optB86b-vdW run on Hf2TaV3C4 (hafnium tantalum vanadium carbide) in P-3m1 (remark: doubtful: it includes the strain energy of another functional's geometry) finished: formation energy = -0.47 eV/atom